First-principles data

[optB88-vdW//r²SCAN+rVV10] amorphous Ta₂O₅ surface bearing 4.7 OH groups per nm², reaction Hf(NO3)4 → Hf(NO3)3* + NO3* (with one of the surface's OH pulled off it and onto the Hf), 1.27 nm² cell (remark: not checked against measurements; one patch of a glass that a learned potential made; the slab has a lower form): ΔE_rxn (separated reactants → adsorbed products) = -1.84 eV
[r²SCAN+rVV10 on rescaled PBEsol geometries] Ag (Fm-3m), adsorbed atomic Cl on the (111) surface, unreconstructed, with the A step (close-packed, with a square microfacet), on the vicinal (557) surface with terraces 14.1 Å wide, one Cl per 8.6 Å of step, with Cl at the step, in an fcc hollow, bonded to 1 Ag of the step's edge and 2 Ag of the terrace (remark: not checked against measurements): energy relative to the most stable terrace site = -0.03 eV
[PBE0-D3(BJ)//ωB97X-D3(BJ)] pre-reaction complex of the gas-phase silylation YCl₃ + Si₂H₆ → Y(SiH₃)Cl₂ + SiH₃Cl, singlet (remark: not checked against measurements): H − H(separated reactants) at 298 K = -46.0 kJ/mol
[transition-state theory with Eckart tunneling on CCSD(T)//ωB97X-D3(BJ)] MoOCl₃ + SiH₄ → MoH(SiH₃O)Cl₃ (addition, gas phase) (remark: not checked against measurements; may be far slower at low pressure; its basis overbinds saddles with such heavy atoms, so the barrier is probably too low): log10 k at 100 °C (high-pressure limit, k in cm³ molecule⁻¹ s⁻¹) = -24.9, log10 k at 200 °C (high-pressure limit, k in cm³ molecule⁻¹ s⁻¹) = -22.5, log10 k at 300 °C (high-pressure limit, k in cm³ molecule⁻¹ s⁻¹) = -21.0, log10 k at 400 °C (high-pressure limit, k in cm³ molecule⁻¹ s⁻¹) = -19.8